Calculated properties

PBE0-D3(BJ)/SMD//B3LYP-D4 with 12 explicit outer waters run on solution-phase equilibrium [Zn(C3H4N2)2(H2O)4]²⁺ ⇌ [Zn(C3H4N2)2(OH)(H2O)2]⁺ + H⁺ + H2O (solvent: water), ligand, in any protonation state: pyrazole (remark: the same calculation in ωB97M-V/SMD missed its lab check; the method's mean absolute error on like measurements is 2.2 log units) finished: acid dissociation exponent at 25 °C = 4.5
ωB97M-V/SMD//B3LYP-D4 with no outer waters and a literature proton hydration energy run on the aqueous equilibrium [Sc(C2H7O7P2)(H2O)6]²⁺ ⇌ [Sc(C2H6O7P2)(H2O)5]⁺ + H2O + H⁺, ligand, in any protonation state: 1-hydroxyethane-1,1-diphosphonate (remark: this method missed its lab check; the method's mean absolute error on like measurements is 4.1 log units) finished: acid dissociation exponent at 25 °C = -6.7, standard reaction Gibbs energy at 25 °C = -38.4 kJ/mol
LC-ωPBE-D3(BJ)/SMD//B3LYP-D4 with no outer waters and a literature proton hydration energy run on aqueous equilibrium [As(C2O4)(OH)4]⁻ ⇌ [AsO2(C2O4)(OH)]²⁻ + H2O + H⁺, ligand, in any protonation state: oxalate (remark: the same calculation in ωB97M-V/SMD missed its lab check; the method's mean absolute error on like measurements is 4.1 log units) finished: acid dissociation exponent at 25 °C = 12.6
r2SCAN-D4/SMD//B3LYP-D4 with 12 explicit outer waters run on [Bi(C2H5NO2)(OH)(H2O)3]²⁺ + H2O ⇌ [Bi(C2H4NO2)(OH)(H2O)4]⁺ + H⁺ (aq), ligand, in any protonation state: glycinate (remark: the same calculation in ωB97M-V/SMD missed its lab check; the method's mean absolute error on like measurements is 2.6 log units) finished: acid dissociation exponent at 25 °C = 1.5